Simulation summary

Nb-V-Ga compound NbV₂Ga₂, (001)-oriented film, thickness ≈ 10 Å, indexed as {110} in the underlying tetragonal cell, Ti substituted for the outermost V | HSE12s (remark: doubtful) | net magnetic moment: 0.52 μB/atom
HfGe₂ (hafnium digermanide) in Cmcm | r²SCAN+D3(BJ) | density of states within about 0.2 eV of the Fermi level: 0.277 states/eV per atom
Cl2 Hg1 O2 Pb2 in C2/m, (110) face, 3.7 Å thick | DFT-PBEsol | surface energy: 0.24 J/m2
Fe-Co-Al compound Fe₅CoAl₆ in Cmmm | DFT-PBEsol | net magnetic moment: 0.26 μB/atom
Zr-Ni-Ga compound ZrNi₄Ga in F-43m, neutral nickel monovacancy (VNi), 24-atom cell, μ_i = μ_i(pure element) | AM05 (remark: doubtful: it includes the strain energy of another functional's geometry) | formation energy: 1.61 eV
Hf₄CuS₈ (hafnium copper sulfide) in I-4m2, neutral sulfur monovacancy (VS) (3-fold site), 26-atom cell, μ_i = μ_i(pure element) | DFT-PBEsol | formation energy: 4.10 eV
La₂BiO₅ (lanthanum bismuth oxide) in C2, sulfur on the oxygen site (SO) (site 2 of 5), on 1 of 20 sublattice sites | DFT-HSE06 | computed widest gap near the Fermi level: 1.662 eV | computed gap between filled and empty levels: 1.662 eV
O7 P1 Sn2 Sr4 in Cm, intermediate pair configuration | DFT (LDA) (remark: doubtful: it includes the strain energy of another functional's geometry) | interaction energy of the pair (negative for attraction): -3.801 eV
ordered Si₀.₅Sn₀.₃₇₅Ge₀.₁₂₅ in P-43m, neutral hydrogen interstitial (Hᵢ), 32-atom cell, μ_i = μ_i(pure element) | DFT-r2SCAN | formation energy: 1.43 eV
SnMoSe₄ (tin molybdenum selenide) in Cm, two-dimensional (2D) nanosheet, 4-layer slab | DFT-r2SCAN | density of states within about 0.2 eV of the Fermi level: 0.399 states/eV per atom
Sc-Pd-Ag compound Sc₄Pd₅Ag in P4/mmm, (110) face, 7.0 Å thick | PET-OMat-S (machine-learned potential) | surface energy: 1.11 J/m2
Ni₆In₂SnSb (nickel indium tin antimonide) in Pmm2, neutral nickel monovacancy (VNi) (next to 2 In, 6 Ni, 2 Sb and 1 Sn), 30-atom cell, μ_i = μ_i(pure element) | DFT-PBEsol | formation energy: -0.37 eV
Ga8TeSe7 in P1 | HSE06+D3(BJ) | computed widest gap near the Fermi level: 1.684 eV | computed gap between filled and empty levels: 1.684 eV
C1 N1 Nb1 Ta1 in P3m1, lead on the tantalum site (PbTa) (next to 6 C), on 1 of 12 sublattice sites | DFT-r2SCAN | substitution energy: 8.57 eV
orthorhombic EuCrO₃, (100) face, 8.1 Å thick | DFT-PBEsol (remark: not the ground state) | mean distance to the nearest neighbour: 1.970 Å | distance between the film's outermost nuclei: 7.257 Å | shortest distance between two atoms: 1.768 Å
Ta-Nb compound Ta₄Nb₃ in R-3m, (0001) face, 6.6 Å thick | DFT-PBEsol | density of states within about 0.2 eV of the Fermi level: 1.036 states/eV per atom